Computed values

Ru at the Σ3 (110) twist grain boundary in bcc Mo (1.19 solute atoms per nm²) was studied in RPBE (remark: the same calculation in r2SCAN missed its lab check), where its segregation energy from its most stable site in bulk Mo (negative if bound) (most stable site) equals -0.39 eV.